{"formula": "Pt5S3Se5Te2", "sg": "P3m1, no. 156", "case": "(0001) biaxial strain, ε = -2%", "xc": "r2SCAN+D3(BJ)", "density of electronic states g(E) within roughly 0.4 eV on either side of the Fermi level [states/eV per atom]": 0.209, "strain-induced change in total energy [meV per atom]": 9.450, "average in-plane stress (σ_xx + σ_yy)/2 (tensile > 0) [GPa]": -3.536}
{"formula": "Cd2TaAlB8", "sg": "P6/mmm", "case": "on the lattice of Mg2TaAlB8", "xc": "HSE06", "density of electronic states g(E) within roughly 0.4 eV on either side of the Fermi level [states/eV per atom]": 0.142}
{"formula": "Ru", "sg": "Cmcm, no. 63", "xc": "PBEsol", "density of electronic states g(E) within roughly 0.4 eV on either side of the Fermi level [states/eV per atom]": 0.799}
{"formula": "Ga5AlPN5", "sg": "P3m1, no. 156", "xc": "LDA", "density of electronic states g(E) within roughly 0.4 eV on either side of the Fermi level [states/eV per atom]": 0.057}
{"formula": "La6ZnCd3", "sg": "Amm2, no. 38", "xc": "r2SCAN+SOC", "density of electronic states g(E) within roughly 0.4 eV on either side of the Fermi level [states/eV per atom]": 1.086, "E_mix (ref. La3Zn2 and La3Cd2, both I4/mmm) [meV per atom]": 9.172}
{"formula": "ZrTaSi", "sg": "I4/mmm, no. 139", "xc": "LDA", "density of electronic states g(E) within roughly 0.4 eV on either side of the Fermi level [states/eV per atom]": 0.524}
{"formula": "CaAg2In", "sg": "I4/mmm, no. 139", "xc": "PBEsol", "density of electronic states g(E) within roughly 0.4 eV on either side of the Fermi level [states/eV per atom]": 0.413}
{"formula": "Ti6HfNb2In3", "sg": "Cmmm", "xc": "optB86b-vdW", "density of electronic states g(E) within roughly 0.4 eV on either side of the Fermi level [states/eV per atom]": 1.212}
{"formula": "Nb4Se7S", "sg": "R3m", "xc": "r2SCAN+D3(BJ)-ATM", "density of electronic states g(E) within roughly 0.4 eV on either side of the Fermi level [states/eV per atom]": 0.661}
{"formula": "AgAu2Cu9", "sg": "P-3m1, no. 164", "xc": "r²SCAN", "density of electronic states g(E) within roughly 0.4 eV on either side of the Fermi level [states/eV per atom]": 0.257}
{"formula": "Ba3MgO", "sg": "Pm-3m, no. 221", "xc": "PBEsol", "density of electronic states g(E) within roughly 0.4 eV on either side of the Fermi level [states/eV per atom]": 0.954}
{"formula": "Ni3Bi", "sg": "Fmmm, no. 69", "xc": "r²SCAN", "density of electronic states g(E) within roughly 0.4 eV on either side of the Fermi level [states/eV per atom]": 0.944, "maximum phonon frequency at Γ (simulation cell) [cm-1]": 228.4}
{"formula": "Ca4Cu4SbAs3", "sg": "I4mm, no. 107", "xc": "r²SCAN", "density of electronic states g(E) within roughly 0.4 eV on either side of the Fermi level [states/eV per atom]": 0.083, "maximum phonon frequency at Γ (simulation cell) [cm-1]": 226.0, "E_mix (ref. CaCuAs and CaCuSb, both P4/nmm) [meV per atom]": 11.79}
{"formula": "HfTaV2Ge2", "sg": "P4mm, no. 99", "xc": "PBEsol", "density of electronic states g(E) within roughly 0.4 eV on either side of the Fermi level [states/eV per atom]": 0.480}
{"formula": "BaAg2", "sg": "P6/mmm, no. 191", "xc": "SOGGA", "density of electronic states g(E) within roughly 0.4 eV on either side of the Fermi level [states/eV per atom]": 0.442}
{"formula": "NbTa2C3", "sg": "C2/m, no. 12", "xc": "PBEsol", "density of electronic states g(E) within roughly 0.4 eV on either side of the Fermi level [states/eV per atom]": 0.328, "maximum phonon frequency at Γ (simulation cell) [cm-1]": 683.8}
{"formula": "Y2PTe", "sg": "C2/m, no. 12", "xc": "r²SCAN", "density of electronic states g(E) within roughly 0.4 eV on either side of the Fermi level [states/eV per atom]": 0.348}
{"formula": "Sc3HfZr2Ru6", "sg": "Immm, no. 71", "xc": "vdW-DF2", "density of electronic states g(E) within roughly 0.4 eV on either side of the Fermi level [states/eV per atom]": 0.558, "E_mix (ref. ScZrRu2 and ScHfRu2, both Fm-3m) [meV per atom]": 0.099}
{"formula": "Ta2CrMn2Co", "sg": "C2/m", "xc": "vdW-DF2", "density of electronic states g(E) within roughly 0.4 eV on either side of the Fermi level [states/eV per atom]": 1.370, "E_mix (ref. Ta2CrMn3 and Ta2CrCo3, both R-3m) [meV per atom]": -9.125}
{"formula": "TiAl5", "sg": "R-3c, no. 167", "xc": "MS1", "density of electronic states g(E) within roughly 0.4 eV on either side of the Fermi level [states/eV per atom]": 0.559}
{"formula": "NbPd3", "sg": "Fmmm", "xc": "HISS", "density of electronic states g(E) within roughly 0.4 eV on either side of the Fermi level [states/eV per atom]": 0.327}
{"formula": "ZrW2N3", "sg": "R32", "case": "on the lattice of TiW2N3", "xc": "r²SCAN", "density of electronic states g(E) within roughly 0.4 eV on either side of the Fermi level [states/eV per atom]": 0.314}
{"formula": "NbSi5C6", "sg": "P3m1", "xc": "vdW-DF3-opt1", "density of electronic states g(E) within roughly 0.4 eV on either side of the Fermi level [states/eV per atom]": 0.202}
{"formula": "Zr4Mo4Al3Ga", "sg": "Amm2, no. 38", "xc": "r2SCAN+SOC", "density of electronic states g(E) within roughly 0.4 eV on either side of the Fermi level [states/eV per atom]": 0.505}
{"formula": "V5MoNi2", "sg": "P-4m2, no. 115", "xc": "OFR2", "density of electronic states g(E) within roughly 0.4 eV on either side of the Fermi level [states/eV per atom]": 1.295}
{"formula": "TaNb2Co6Cu3", "sg": "Immm", "xc": "vdW-DF3-opt1", "density of electronic states g(E) within roughly 0.4 eV on either side of the Fermi level [states/eV per atom]": 0.563}
{"formula": "Ta2PdSi2", "sg": "Immm, no. 71", "xc": "HSE06", "density of electronic states g(E) within roughly 0.4 eV on either side of the Fermi level [states/eV per atom]": 0.229}
{"formula": "Si5Se7", "sg": "C2/m, no. 12", "xc": "r²SCAN", "remark": "doubtful: it relaxed to a cell whose proportions differ from the given one's by over 8%", "density of electronic states g(E) within roughly 0.4 eV on either side of the Fermi level [states/eV per atom]": 0.202, "G_VRH [GPa]": 17.39, "Hill Young's modulus E_H [GPa]": 41.67, "Poisson's ratio from the Hill-averaged bulk and shear moduli": 0.198, "longitudinal sound speed in the polycrystalline material [km s⁻¹]": 3.349, "transverse wave speed c_T in a polycrystalline solid [km s⁻¹]": 2.054}
{"formula": "Sc2InS", "sg": "C2/m, no. 12", "xc": "r²SCAN", "density of electronic states g(E) within roughly 0.4 eV on either side of the Fermi level [states/eV per atom]": 0.469}
{"formula": "Ti8Si5C", "sg": "I-4, no. 82", "xc": "MS-PBEl", "density of electronic states g(E) within roughly 0.4 eV on either side of the Fermi level [states/eV per atom]": 0.630}
{"formula": "HfZr2Rh6Ga3", "sg": "Immm, no. 71", "xc": "optB88-vdW", "density of electronic states g(E) within roughly 0.4 eV on either side of the Fermi level [states/eV per atom]": 0.315}
{"formula": "Nb3Ir", "sg": "Pm-3n", "xc": "r²SCAN", "density of electronic states g(E) within roughly 0.4 eV on either side of the Fermi level [states/eV per atom]": 0.678, "G_VRH [GPa]": 111.6, "Hill Young's modulus E_H [GPa]": 289.1, "stiffness matrix element C11 [GPa]": 451.3, "stiffness matrix element C12 [GPa]": 127.7, "stiffness matrix element C44 [GPa]": 86.65}